According to PBEsol, a neutral W vacancy (site 2 of 2) in Ti2W2Cu (Cm) (25-atom cell) has a mean radial shift ⟨Δr⟩ of the defect's first neighbours (negative if inward) of -0.049 angstrom and a maximum atomic displacement in the host lattice of 0.194 angstrom.

According to PBEsol, a neutral vacant Nb site (VNb) in ScNbSi<sub>4</sub> (I4/mmm) (calculated in a cell of 24 atoms) has a mean radial shift ⟨Δr⟩ of the defect's first neighbours (negative if inward) of -0.031 angstrom and a maximum atomic displacement in the host lattice of 0.034 angstrom.

At the PBE level, a neutral vacant Sn site (VSn) (site 2 of 2) in Sn<sub>2</sub>Ge<sub>3</sub>SiN<sub>8</sub> (Pm) (calculated in a cell of 28 atoms) shows a mean radial shift ⟨Δr⟩ of the defect's first neighbours (negative if inward) of -0.002 angstrom and a maximum atomic displacement in the host lattice of 0.355 angstrom.

At the PBEsol level, a neutral vacant Cr site (VCr) in Cr<sub>2</sub>O<sub>3</sub> (R-3c) (calculated in a cell of 40 atoms) shows a mean radial shift ⟨Δr⟩ of the defect's first neighbours (negative if inward) of 0.098 angstrom and a maximum atomic displacement in the host lattice of 0.127 angstrom.

At the PBE+D3(BJ) level, a neutral vacant S site (VS) (next to 3 Sn) in HfSnS<sub>4</sub> (P-3m1) (calculated in a cell of 24 atoms) shows a mean radial shift ⟨Δr⟩ of the defect's first neighbours (negative if inward) of 0.002 angstrom and a maximum atomic displacement in the host lattice of 0.687 angstrom.

At the PBE+D3(BJ) level, a neutral Te-on-Se antisite (TeSe) (next to 3 As and 3 Sb) in AsSb<sub>3</sub>Se<sub>3</sub>Te<sub>3</sub> (Cm) (calculated in a cell of 30 atoms) shows a mean radial shift ⟨Δr⟩ of the defect's first neighbours (negative if inward) of 0.076 angstrom and a maximum atomic displacement in the host lattice of 0.092 angstrom.

According to PBEsol, a neutral In vacancy (site 2 of 2) in InGaAlN3 (P3m1) (36-atom cell) has a mean radial shift ⟨Δr⟩ of the defect's first neighbours (negative if inward) of 0.029 angstrom and a maximum atomic displacement in the host lattice of 0.176 angstrom.

According to PBE, a neutral vacant O site (VO) in sinoite (Si<sub>2</sub>N<sub>2</sub>O) (calculated in a cell of 40 atoms) has a mean radial shift ⟨Δr⟩ of the defect's first neighbours (negative if inward) of -0.239 angstrom and a maximum atomic displacement in the host lattice of 0.250 angstrom.

According to PBE, a neutral B-on-C antisite (BC) (next to 2 C and 2 N) in BC<sub>2</sub>N (Pmm2) (calculated in a cell of 32 atoms) has a mean radial shift ⟨Δr⟩ of the defect's first neighbours (negative if inward) of 0.049 angstrom and a maximum atomic displacement in the host lattice of 0.057 angstrom.

At the r²SCAN+D3(BJ) level, a neutral Bi vacancy (site 2 of 2) in Bi2Sb2SeTe5 (Cm) (30-atom cell) shows a mean radial shift ⟨Δr⟩ of the defect's first neighbours (negative if inward) of -0.040 angstrom and a maximum atomic displacement in the host lattice of 0.361 angstrom.

According to PBE+D3(BJ), a neutral Te vacancy (next to 3 Ga) in InGaSeTe (P3m1) (32-atom cell) has a mean radial shift ⟨Δr⟩ of the defect's first neighbours (negative if inward) of -0.243 angstrom and a maximum atomic displacement in the host lattice of 0.250 angstrom.

At the r2SCAN level, a neutral vacant O site (VO) (next to 1 Hf, 1 Ti and 1 Zr) in HfTiZr<sub>2</sub>O<sub>8</sub> (C222) (calculated in a cell of 36 atoms) shows a mean radial shift ⟨Δr⟩ of the defect's first neighbours (negative if inward) of 0.023 angstrom and a maximum atomic displacement in the host lattice of 0.102 angstrom.

According to PBEsol, a neutral vacant Zn site (VZn) in K<sub>4</sub>ZnP<sub>2</sub> (R-3m) (+1% biaxial strain in the (0001) plane, 28-atom supercell) has a mean radial shift ⟨Δr⟩ of the defect's first neighbours (negative if inward) of -1.008 angstrom and a maximum atomic displacement in the host lattice of 1.008 angstrom.

According to PBE, a neutral vacant C site (VC) (site 1 of 4) in ZrTa<sub>2</sub>C<sub>3</sub> (Pmmm) (calculated in a cell of 24 atoms) has a mean radial shift ⟨Δr⟩ of the defect's first neighbours (negative if inward) of 0.084 angstrom and a maximum atomic displacement in the host lattice of 0.165 angstrom.

According to PBEsol, a neutral Ti vacancy in BaTiO3 (Pm) (30-atom cell) has a mean radial shift ⟨Δr⟩ of the defect's first neighbours (negative if inward) of 0.190 angstrom and a maximum atomic displacement in the host lattice of 0.335 angstrom.

At the r2SCAN level, a neutral vacant Mg site (VMg) in B4 MgS (calculated in a cell of 36 atoms) shows a mean radial shift ⟨Δr⟩ of the defect's first neighbours (negative if inward) of 0.062 angstrom and a maximum atomic displacement in the host lattice of 0.089 angstrom.

According to PBE, a neutral C vacancy (site 3 of 5) in GeSi4C5 (Cm) (30-atom cell) has a mean radial shift ⟨Δr⟩ of the defect's first neighbours (negative if inward) of -0.020 angstrom and a maximum atomic displacement in the host lattice of 0.098 angstrom.

At the PBEsol level, a neutral vacant Cl site (VCl) (1-fold site) in Cs<sub>2</sub>Ge<sub>2</sub>Cl<sub>3</sub>Br<sub>3</sub> (Cm) (calculated in a cell of 30 atoms) shows a mean radial shift ⟨Δr⟩ of the defect's first neighbours (negative if inward) of -0.574 angstrom and a maximum atomic displacement in the host lattice of 0.579 angstrom.

According to r2SCAN, a neutral vacant Al site (VAl) in Ga<sub>2</sub>AlAsSb<sub>2</sub> (P3m1) (calculated in a cell of 24 atoms) has a mean radial shift ⟨Δr⟩ of the defect's first neighbours (negative if inward) of -0.241 angstrom and a maximum atomic displacement in the host lattice of 0.255 angstrom.

According to PBEsol, a neutral S-on-Al antisite (SAl) in Al<sub>2</sub>CS (R-3m) (calculated in a cell of 28 atoms) has a mean radial shift ⟨Δr⟩ of the defect's first neighbours (negative if inward) of -0.160 angstrom and a maximum atomic displacement in the host lattice of 0.165 angstrom.

According to PBE+D3(BJ), a neutral As-on-Te antisite (AsTe) (site 3 of 3) in As<sub>2</sub>Te<sub>3</sub> (C2/m) (calculated in a cell of 30 atoms) has a mean radial shift ⟨Δr⟩ of the defect's first neighbours (negative if inward) of -0.212 angstrom and a maximum atomic displacement in the host lattice of 0.233 angstrom.

At the PBE level, a neutral Sn-on-Ge antisite (SnGe) in GeSiCSn (P3m1) (calculated in a cell of 36 atoms) shows a mean radial shift ⟨Δr⟩ of the defect's first neighbours (negative if inward) of 0.102 angstrom and a maximum atomic displacement in the host lattice of 0.140 angstrom.

According to LDA, a neutral vacant Al site (VAl) (site 5 of 5) in Al<sub>5</sub>GaAs<sub>2</sub>Sb<sub>4</sub> (C2) (calculated in a cell of 36 atoms) has a mean radial shift ⟨Δr⟩ of the defect's first neighbours (negative if inward) of -0.239 angstrom and a maximum atomic displacement in the host lattice of 0.406 angstrom.

According to PBEsol, a neutral vacant Si site (VSi) (site 2 of 3) in SrSi<sub>2</sub> (Pnma) (calculated in a cell of 24 atoms) has a mean radial shift ⟨Δr⟩ of the defect's first neighbours (negative if inward) of 0.168 angstrom and a maximum atomic displacement in the host lattice of 0.894 angstrom.